Computed values

[DFT-PBEsol] orthorhombic AgNa₄Cl₅ (silver sodium chloride) (No. 71): calculated bandgap energy = 2.59 eV
[GW (G0W0@HSE06)] Zn2PbSe4 (I-4), on the lattice of Zn2SnSe4: calculated bandgap energy = 1.09 eV